Calculated properties

Within PBEsol on r2SCAN+rVV10 geometries, Al dopant on the Zr site at the 180° (010) domain wall in orthorhombic Pca2_1 ZrO₂ (with the tetragonal pattern kept and the polar layers in register, charge -1, defect at (0, 0, 0) of the non-polar parent's cell, one defect per 54 Å² of wall) (remark: not checked against measurements; the wall slides freely from some places; uncorrected for its images' field, which can attract the wall) is found to have a binding energy of the defect to the domain wall, positive for attraction of 0.380 eV.